{"formula": "Cs2SrCdAs2", "sg": "P-4m2", "case": "neutral As-on-Cd antisite, 48-atom cell, from the pure elements", "xc": "PET-OMat-S (machine-learned potential)", "formation energy [eV]": 1.1}
{"formula": "RuZnSn4", "sg": "I4/mcm", "case": "neutral Zn(Sn), 24-atom cell, from the pure elements", "xc": "PET-OMAD-S (machine-learned potential)", "formation energy [eV]": 0.2}
{"formula": "Mg3Cd2Zn2O7", "sg": "Cm", "case": "neutral Zn vacancy (site 1 of 2), 42-atom cell, from the pure elements", "xc": "DFT (LDA)", "remark": "doubtful: it includes the strain energy of another functional's geometry", "formation energy [eV]": 6.7}
{"formula": "K2SrSnBr6", "sg": "R3", "case": "neutral Va(Br) (site 1 of 2), 30-atom cell, from the pure elements", "xc": "DFT-r2SCAN", "formation energy [eV]": 3.5}
{"formula": "TaPt3S4Se4", "sg": "P3m1", "case": "neutral Se vacancy (site 4 of 4), 36-atom cell, from the pure elements", "xc": "r2SCAN+SOC", "remark": "doubtful: it includes the strain energy of another functional's geometry", "formation energy [eV]": 1.7}
{"formula": "Zr3V2Ge3", "sg": "P6_3/mcm", "case": "neutral Va(V), 32-atom cell, from the pure elements", "xc": "DFT-HSE06", "remark": "doubtful: it includes the strain energy of another functional's geometry", "formation energy [eV]": 2.7}
{"formula": "NaAg2SbBr6", "sg": "R3", "case": "neutral Na(Ag) (site 2 of 2), 30-atom cell, from the pure elements", "xc": "r2SCAN+D3(BJ)", "formation energy [eV]": -2.8}
{"formula": "YNiZnSi2", "sg": "I-4m2", "case": "neutral Va(Ni), 25-atom cell, from the pure elements", "xc": "PET-OMat-S (machine-learned potential)", "formation energy [eV]": 1.8}